{"compound": "short-circuited TiN(111)/Hf0.5Zr0.5O2(001)/TiN(111) capacitor with a polar Pca2_1 film and Ti-terminated electrodes", "system": "8 cation planes (ordered alloy), rock-salt TiN under strain to fit the film, abrupt single-domain interfaces, polarization taken relative to cubic fluorite, Ru for the metal of the electrode's first plane at the top interface, polarized toward the top interface", "method": "r²SCAN+rVV10", "remark": "the same calculation in HSE06 missed its lab check", "n-type Schottky barrier with polarisation pointing away from the interface [eV]": 1.15, "E_C − E_F at the interface that the polarisation points towards [eV]": 2.68, "hole barrier Φ_h at the interface with negative bound polarization charge [eV]": 3.52, "p-type Schottky barrier with polarisation pointing towards the interface [eV]": 1.99}